Computed values

Q: What does r²SCAN give for the 99Ru Mössbauer effect in Y$_5$Ru$_2$Ga (I4/mcm)?
A: The chemical isomer shift of Ru relative to ruthenium metal is 0.24 mm/s, the electric quadrupole interaction parameter eQV_zz for ruthenium is -0.49 mm/s, the zz component of the Ru electric-field-gradient tensor in its principal axis system is -6.30 ×10²¹ V/m² and the electric field gradient asymmetry η at the ruthenium nucleus is 0.00.

Q: What does r2SCAN+rVV10 give for NbS2I2 (C2/m)?
A: The magnitude of the I quadrupole coupling constant is 678 MHz and the highest pure quadrupole resonance frequency of iodine is 188 MHz.

Q: What does r²SCAN give for Cu$_6$ZnAl$_2$ (C2/c)?
A: The formation energy is -0.14 eV atom⁻¹.

Task: estimate the r²SCAN result for Ca$_3$Pd$_4$Sn$_2$ (C2/m).
Answer: elastic constant C$_{11}$ 76.3 GPa, elastic constant C$_{12}$ 45.4 GPa, elastic constant C$_{13}$ 46.9 GPa, elastic constant C$_{22}$ 138 GPa, elastic constant C$_{23}$ 68.7 GPa and elastic constant C$_{33}$ 113 GPa